Computed values

formula  symmetry  case  functional  remark  result
P63mc CdSe(10-10) on P63/m PrBr3(11-20)  -  -  r²SCAN+rVV10  -  interfacial work of separation 0.316 J/m^2; d_min (film–substrate) 2.83 Å; interfacial dipole shift -0.0684 eV
ScHf3N4  Pm-3m, #221  -  r2SCAN  -  epitaxial strain on diamond(001) (best symmetry-preserving lattice match) 11.6 %; MCIA on diamond(001) (strain ≤ 2%) 82 Å²; misfit strain for the best simple symmetry-preserving match to diamond(001) 11.6 %; misfit strain for the best simple match to diamond(001) 11.6 %
Ca2AsI (0001) on BeS (110)  -  -  r²SCAN+rVV10 with HSE06 band edges  -  valence band step from BeS to Ca2AsI 1.30 eV; conduction band step from BeS to Ca2AsI -0.677 eV
NiCuAl3  P2/m, #10  -  r2SCAN  -  modulus of rigidity (G) 94 GPa; elastic modulus (E) 228 GPa
MgPSe3/PtO2 van der Waals heterostructure  -  -  r²SCAN+rVV10 with HSE06 band edges  this method failed a lab check: barrier for holes  valence band step from MgPSe3 to PtO2 -1.55 eV
LiTl (111) with a PdCoO2 (0001) overlayer, fit 2  -  -  r²SCAN+rVV10  -  interfacial work of separation 4.29 J/m^2; d_min (film–substrate) 1.91 Å; work function difference (PdCoO2 minus LiTl) 4.66 eV
zinc-blende BN (110) with a Na2Te (110) overlayer  -  -  r²SCAN+rVV10  -  interfacial work of separation 0.553 J/m^2; d_min (film–substrate) 2.45 Å; interfacial dipole shift -1.14 eV
P-3m1 Mg3Sb2(0001) on P63/mmc K3Bi(0001)  -  -  r²SCAN+rVV10  -  interfacial work of separation 0.856 J/m^2; d_min (film–substrate) 2.74 Å; interfacial dipole shift 1.01 eV
Mo (100)/BaNiF6 (10-10)  -  -  r²SCAN+rVV10 with HSE06 band edges  this method failed a lab check: a barrier's change between two metals on one substrate  φ_Bn 0.374 eV; φ_Bp 3.61 eV
Sr2BeSi2O7  C2/c, #15  (22-1) facet  r2SCAN  -  specific surface energy 1.08 J/m^2
SrF2 (110) with a LiF (100) overlayer  -  -  r²SCAN+rVV10  -  interfacial work of separation 0.565 J/m^2; d_min (film–substrate) 2.09 Å; interfacial dipole shift 1.04 eV
Zn4Sb2O9  P-3c1  -  r2SCAN  -  calculated density 6.56 g/cm3; signed distance to the hull of all other phases (positive above) 44 meV atom⁻¹; cohesive energy 4.02 eV per atom